PBE0-D3(BJ) on r2SCAN+rVV10 geometries run on amorphous Si2N2O network, reaction Si-O + H2 → Si-H + H-O of one molecule with one Si-O bond, attack at the Si of one SiO1N3 unit, 1.65 Å bond taken as typical, leaving O shared by 2 Si with a bridging angle of 115° (remark: barely checked against measurements; a learned potential made the glass; probably about 0.2 eV too low, to judge by coupled cluster on molecules) finished: reaction barrier measured from the free molecule and the empty glass = 2.98 eV, activation energy E_a from the lowest-energy pre-reaction state at the bond = 2.58 eV
r2SCAN+rVV10 run on Si(100)-(2×1) with H-Si-Si-H surface dimers (one H per dimer atom), reaction Si-H* + Ru(chd)(CO)3 → Si-Ru(CO)3(chd·H)* (Ru(chd)(CO)3 = tricarbonyl(1,3-cyclohexadiene)ruthenium), in-plane cell area 1.18 nm² (remark: not checked against measurements) finished: energy of the adsorbed products relative to the separated reactants = -0.17 eV